{"formula": "Al on the Ni site at the (101) twin boundary in MnP-type NiSi", "case": "solute coverage of 0.99 nm⁻²", "xc": "r2SCAN meta-GGA", "remark": "not checked against measurements; a lower structure may exist", "E_seg at the most stable site vs. the same site type in bulk NiSi (negative if bound) [eV]": -1.74}